DFT results

* zinc niobium fluoride ZnNbF<sub>6</sub> in P312, trigonal, +1.6% isotropic strain within the (0001) plane: r2SCAN strain perpendicular to the (0001) plane -1.223 %
* CaFHO in R3m, rhombohedral, -0.8% isotropic strain within the (0001) plane: r2SCAN strain perpendicular to the (0001) plane 0.503 %
* SrMgSe2 in R-3m, +1% biaxial strain in the (0001) plane: r2SCAN strain perpendicular to the (0001) plane -0.678 %
* S<sub>4</sub>Se<sub>2</sub>V<sub>2</sub>Zr in P-3m1, trigonal, -2.25% isotropic strain within the (0001) plane: rVV10 strain perpendicular to the (0001) plane 1.486 %
* MnCo4Ga3 in R-3m, -3.6% biaxial strain in the (0001) plane: r2SCAN strain perpendicular to the (0001) plane 2.640 %
* zinc molybdenum oxide Zn<sub>3</sub>MoO<sub>6</sub> in R3, rhombohedral, -2% isotropic strain within the (0001) plane: r2SCAN strain perpendicular to the (0001) plane 1.239 %
* Zr2SnPtSe8 in P3m1, +1% biaxial strain in the (0001) plane: r2SCAN+D3(BJ) strain perpendicular to the (0001) plane -0.831 %
* Al<sub>2</sub>In<sub>4</sub>PSb<sub>5</sub> in P3m1, trigonal, +3% isotropic strain within the (0001) plane: r2SCAN strain perpendicular to the (0001) plane -1.366 %
* intermetallic Ti<sub>2</sub>Sn in P6<sub>3</sub>/mmc, hexagonal, -1.5% isotropic strain within the (0001) plane: r2SCAN strain perpendicular to the (0001) plane 0.544 %
* ordered Ge<sub>0.25</sub>Si<sub>0.75</sub> in R3m, rhombohedral, -0.8% isotropic strain within the (0001) plane: r2SCAN strain perpendicular to the (0001) plane 0.305 %
* RbScTe2 in P63/mmc, -0.8% biaxial strain in the (0001) plane: r2SCAN strain perpendicular to the (0001) plane 0.501 %
* gallium aluminum arsenide Ga<sub>2</sub>AlAs<sub>3</sub> in P3m1, trigonal, +2.4% isotropic strain within the (0001) plane: HSE06 strain perpendicular to the (0001) plane -0.870 %
* SrZnO2 in R-3m, -1.2% biaxial strain in the (0001) plane: HSE06 strain perpendicular to the (0001) plane 0.578 %
* titanium tantalum gallium carbide TiTaGaC in P-3m1, trigonal, -3% isotropic strain within the (0001) plane: r2SCAN strain perpendicular to the (0001) plane 2.008 %
* intermetallic RhPtNiAl<sub>3</sub> in P3m1, trigonal, -3% isotropic strain within the (0001) plane: r2SCAN strain perpendicular to the (0001) plane 2.632 %
* ordered In<sub>0.25</sub>Ga<sub>0.75</sub>P<sub>0.5</sub>Sb<sub>0.5</sub> in P3m1, trigonal, +3% isotropic strain within the (0001) plane: r2SCAN strain perpendicular to the (0001) plane -1.093 %
* HfSnS2Se2 in P-3m1, -1.5% biaxial strain in the (0001) plane: r2SCAN+D3(BJ) strain perpendicular to the (0001) plane 0.878 %
* GeSc<sub>2</sub>Te<sub>4</sub> in R-3m, rhombohedral, +0.5% isotropic strain within the (0001) plane: r2SCAN+rVV10 strain perpendicular to the (0001) plane -0.339 %
* 3R-molybdenum ditelluride in R3m, rhombohedral, -1.5% isotropic strain within the (0001) plane: r2SCAN+rVV10 strain perpendicular to the (0001) plane 1.099 %
* intermetallic CoPdNi<sub>2</sub> in R3m, rhombohedral, -1.2% isotropic strain within the (0001) plane: r2SCAN strain perpendicular to the (0001) plane 0.876 %
* ordered Si<sub>0.5</sub>Sn<sub>0.5</sub> in P-6m2, hexagonal, +2% isotropic strain within the (0001) plane: r2SCAN strain perpendicular to the (0001) plane -0.567 %
* As<sub>2</sub>SSc<sub>3</sub> in P-3m1, trigonal, +3.6% isotropic strain within the (0001) plane: r2SCAN strain perpendicular to the (0001) plane -2.534 %
* calcium indium sulfide Ca<sub>2</sub>In<sub>2</sub>S<sub>5</sub> in P-3m1, trigonal, +0.8% isotropic strain within the (0001) plane: HSE06+D3 strain perpendicular to the (0001) plane -0.634 %
* yttrium palladium phosphide YPdP in P6<sub>3</sub>/mmc, hexagonal, +2% isotropic strain within the (0001) plane: r2SCAN strain perpendicular to the (0001) plane -1.924 %